Calculated properties

[r2SCAN meta-GGA] tetragonal Se4Y3 (I4/mmm): volume = 26.7 Å³ per atom
[r2SCAN meta-GGA] hexagonal BFeTa (P-62m), (10-10) surface: surface formation energy = 3.49 J/m^2